Crystal, Symmetry, System, Theory, Minimum effective mass of holes over all directions (HSE06 w/o SOC) [m_e], "m_h* (HSE06, no SOC, heaviest direction) [m_e]", Assured hole DOS mass m_dh calculated with the HSE06 hybrid functional neglecting spin–orbit coupling [m_e], Valence band complexity factor N_v*K* from HSE06 without spin-orbit coupling, "Assured hole Fermi surface complexity factor (HSE06, without SOC)", "Smallest direct gap between the top valence band and the next lower band near the valence band maximum (HSE06, no spin-orbit coupling) [eV]"
MgZnAl2GeTe3, Pc, carriers: holes, hybrid DFT (HSE06), 0.39, 2.71, 1.02, 1.8, 1.8, 0.02